r²SCAN run on Cd2Pb2SbPAs2 (space group P1) finished: calculated density = 6.358 g/cm3, mean nearest-neighbour distance = 2.660 Å, unit-cell parameter a = 6.256 Å, b = 6.284 Å, c = 12.51 Å, ⟨dNN⟩ (Cd site, 4-fold coordination) = 2.685 Å
r²SCAN run on YbPt (space group Pm-3m), +1.2% biaxial strain in the (111) plane finished: calculated density = 14.83 g/cm3
r²SCAN run on cobalt diboride (space group Pmmn) finished: calculated density = 5.785 g/cm3, mean nearest-neighbour distance = 1.857 Å, unit-cell parameter a = 2.874 Å, b = 4.348 Å, c = 3.702 Å, ⟨dNN⟩ (Co site, 8-fold coordination) = 2.058 Å
PBEsol run on Co5Ir (space group P4/mmm) finished: calculated density = 12.16 g/cm3, mean nearest-neighbour distance = 2.456 Å, unit-cell parameter a = 2.547 Å, c = 10.25 Å, average Co-site bond length (first coordination sphere) = 2.511 Å
r2SCAN+D3(BJ) run on TiZr2Se3Te2S (space group Cm) finished: calculated density = 5.300 g/cm3, mean nearest-neighbour distance = 2.627 Å, unit-cell parameter a = 14.18 Å, b = 3.746 Å, c = 9.389 Å, angle β between the conventional lattice vectors a and c = 108.6 deg
PBEsol run on ZnPbSSe (space group R3m) finished: calculated density = 7.263 g/cm3, mean nearest-neighbour distance = 2.662 Å, unit-cell parameter a = 3.888 Å, ⟨dNN⟩ (Zn site, 6-fold coordination) = 2.644 Å
r²SCAN run on Cs2RhCl2Br4 (space group I4/mmm) finished: calculated density = 4.296 g/cm3, mean nearest-neighbour distance = 2.697 Å, unit-cell parameter a = 7.213 Å, c = 11.28 Å, ⟨dNN⟩ (Rh site, 6-fold coordination) = 2.440 Å
HSE06 run on InGaAl4Bi2Sb4 (space group Cm) finished: calculated density = 5.334 g/cm3, mean nearest-neighbour distance = 2.690 Å, unit-cell parameter a = 23.07 Å, b = 4.446 Å, c = 7.707 Å, angle β between the conventional lattice vectors a and c = 109.4 deg